{"compound": "orthorhombic GaB2As2Sb", "space_group": "Imm2", "system": "+0.5% (100) biaxial strain", "method": "HSE", "calculated band-gap energy [eV]": 0.0}
{"compound": "tetragonal TaRb2FrTe4", "space_group": "P-42c", "system": "P222 ordered phase, 33% dissimilar pairs", "method": "r²SCAN", "formation enthalpy [eV per atom]": -1.0}
{"compound": "β-Ge3N4", "space_group": "P63/m", "system": "+2.4% shear strain between [1-100] and [11-20]", "method": "PBEsol+D3(BJ)", "calculated band-gap energy [eV]": 2.3}
{"compound": "triclinic AuAgSrSiTe3Se", "space_group": "P1", "method": "TASK", "calculated minimum direct band gap [eV]": 1.471}